Simulation summary

Formula  System  Method  Remark  Segregation energy from a substitutional site in bulk Mo (negative if bound) (most stable site) [eV]
Mo (bcc) sigma-5 (310)[001] symmetric tilt boundary containing Mg  areal solute density 1/0.78 nm⁻²  r²SCAN  this method missed its lab check  -0.23